Simulation summary

[r2SCAN+rVV10] superlattice of alternating (110) layers of perovskite SrTiO3 and LaScO3, alternating 1 and 1 cation planes, zero stress, space group P21 (remark: not checked against measurements): effective CN of La atoms = 8, largest La displacement magnitude u_max from ideal positions = 0.13 angstrom, ⟨Sc–X⟩ bond length = 2.076 angstrom, shortest Sc bond length = 2.036 angstrom, effective CN of Sc atoms = 6, largest Sc displacement magnitude u_max from ideal positions = 0.02 angstrom
[r2SCAN meta-GGA] amorphous Ga-Zn mixed oxide with a molar Ga-to-Zn ratio of 2:1, Ga atom (bonded to 4 O; 3.40 Å from the defect) (the lower in shift of 2 such) at an O vacancy holding two H (charge 0; as two H on metals; the missing O was bonded to 3 Ga; nearest metals Ga at 1.9 Å, Ga at 2.0 Å, Ga at 2.4 Å, Ga at 3.3 Å and Ga at 3.4 Å) (remark: not checked against measurements; a learned potential made the glass; with the core hole its sign may differ): Ga 1s binding energy shift in the initial-state approximation, relative to the Ga mean in the pristine film = 0.12 eV, initial-state Ga 1s core-level binding energy shift relative to the same atom in the defect-free structure = -0.07 eV